Compound & System & Theory & Remark & Result \\
\hline
one adsorbed Ni atom on an W(110) substrate & prior to any reaction with the substrate & r2SCAN+rVV10 & this method missed its lab check & adsorption energy relative to the isolated gas-phase atom (positive = exothermic) 4.72 eV \\
Ti substituting for Al at the metastable form of the coincidence interface of RuAl(110) with O-terminated α-quartz SiO2(0001) & 1 solute per 1.26 nm², 10:6 surface unit cell match, twist angle 0°, SiO₂ strain 1.1% and -1% & r2SCAN & this method missed its lab check; an idealized interface, with no sites tried inside the SiO2; the partner has distorted; the clean interface may be only metastable; may not be fully relaxed; the host has moments that may be an artifact; the interface was relaxed in a higher electronic state; the conductor would break within itself first; the fracture surfaces are metastable; the bare oxygen-rich face may have a lower form & Rice-Wang change in cleavage work per impurity atom (negative when embrittling), impurity left on the RuAl side of the cleaved interface 0.06 eV; change in work of separation per unit area, solute on the RuAl fracture surface 0.01 J/m² \\
thermal ALD of RhSi on Si-terminated MnP-type RhSi(011) (axes b < a < c) from Rh(acac)3, then SiH4 & doses: 10 Pa for 2 s then 100 Pa for 10 s, with 5 s purges, acac: acetylacetonate & a mean-field microkinetic model on RPBE//rev-vdW-DF2 (worse than guessing on published processes) & this model missed its lab check; growth from the precursor alone may be false; the model has no sink for the precursor's carbon, so any that stays limits growth; no growth of RhSi; that may be false, as this functional puts deposition too far uphill & net Rh growth per cycle at 100 °C 0.00 atoms/nm²; net Si growth per cycle at 100 °C 0.00 atoms/nm²; net Rh growth per cycle at 200 °C 0.00 atoms/nm²; net Si growth per cycle at 200 °C 0.00 atoms/nm²; net Rh growth per cycle at 300 °C 0.00 atoms/nm²; net Si growth per cycle at 300 °C 0.00 atoms/nm² \\
gas-phase dissociative electron attachment e⁻ + Si(OtBu)2 → Si(OtBu)⁻ + OtBu & - & ωB97M-V//ωB97X-D3(BJ) & not checked against measurements & 0 K thermochemical threshold energy 4.54 eV \\
amorphous SiO₂ with a surface OH density of 4.1 nm⁻² & band of the Si-O stretch of OH bonded to Si (mixed with the motion of the slab's own bonds; one mode per cell) at the reacting site after the step O-H* + SiMe3Cl → O-SiMe2Cl* + CH4, cell covering 1.5 square nanometres & rev-vdW-DF2 & such values missed their lab check in r2SCAN+rVV10; one small patch, and a learned potential made the glass; the product may have lower forms; less sure, as it couples to atoms that were held & vibrational frequency in the harmonic approximation 888 1/cm \\
bare (111)-oriented copper surface & Cl atom (in CCl2; bonded to C, and to Cu of the surface; one of 2 alike) of reacted CCl4 (split into CCl2 (on Cu) and 2 × Cl (on Cu)), at a coverage of 1.14/nm² & r2SCAN+rVV10 & other products may be lower & bonded Cl–C distance 1.74 angstrom; Cl–Cu(surf) bond length 2.47 angstrom; Δz above the uppermost heavy atom of the adsorbate-free surface 2.5 angstrom \\
glassy In₂O₃ & O atom (of a hydroxyl; neighbours In at 2.12 Å (which has 6 O), In at 2.31 Å (6 O); H at 0.988 Å; 0.99 Å from the defect) at interstitial H (charge -1; as a hydroxyl; nearest metals In at 2.6 Å, In at 2.6 Å, In at 2.8 Å, In at 2.9 Å and In at 3.0 Å) & r2SCAN ΔSCF & a learned potential made the glass; it may ionize in a larger cell; metals trap two of the electrons, and in HSE06 such forms are almost never as stable as charge +1; includes a lasting rearrangement of the glass; without the cell's charged background, about 0.2 eV higher per unit of positive charge & O 1s core-level binding energy shift relative to the O average in the defect-free film 0.98 eV \\
alpha-Al₂O₃ & P-on-O substitution (PO), charge state q = 0, spin S = 1/2 & r2SCAN & - & on-site IFC of P (softest axis) 9.5 eV/Å²; intermediate principal value of the onsite force-constant tensor Φii of the phosphorus atom 28.5 eV/Å²; on-site IFC of P (stiffest axis) 40.1 eV/Å² \\
Sc–Nb pair (neutral atoms, isolated) & lowest electronic state found, relative to the separated-atom limit & scalar-relativistic Hartree-Fock & not checked against measurements & interatomic potential energy U(r) at r = 2 Å 2.765 eV \\
gas-phase ion-pair formation e⁻ + MeNH2 → NHMe⁺ (rearranged) + H⁻ + e⁻ & parent molecule: methylamine & CCSD(T)//ωB97X-D3(BJ) & not checked against measurements & 0 K thermochemical threshold energy 9.44 eV \\
gas-phase insertion reaction of SiH₂ with Al(CH₃)₂Cl giving Al(SiH₂Cl)(CH₃)₂ & - & ωB97X-D3(BJ) & - & reacting Al-Cl bond length in reactant 1 2.11 angstrom; Al-Cl Mayer BO (reacting bond, reactant 1) 1.14; Hirshfeld partial charge on the Al atom of the first reactant 0.58 e \\
SiO₂ on (001)-oriented Si (structure model 3) & Si dangling bond (backed by three Si, a centre of the Pb family) with added H near the interface, depth in Si = 0.9 Å, relative to interface 1 & HSE06 & one site in one model; a lower structure may be missing; this method missed its lab check & energy of passivation with H₂ molecules as the source or sink of atoms (EF midway between the Si VBM and CBM, negative if exothermic) -1.17 eV \\